Calculated properties

A Ga atom (bonded to 4 O and 1 H; to 4 O without the defect; 2.07 Å from the defect) at interstitial H (charge -1; as H on metal; nearest metals Ga at 1.6 Å, Ga at 2.1 Å, Zn at 3.3 Å, In at 3.3 Å and Ga at 3.3 Å) in amorphous InGaZnO4 was studied in r2SCAN (remark: not checked against measurements; a learned potential made the glass; usually not the lowest form at this charge; without the cell's charged background, about 0.2 eV higher per unit of positive charge; with the core hole its sign may differ), where its ΔEB(Ga 1s, initial state) with respect to the pristine-film Ga average equals 0.08 eV and its Ga 1s binding energy shift in the initial-state approximation, relative to the same atom without the defect equals 0.07 eV.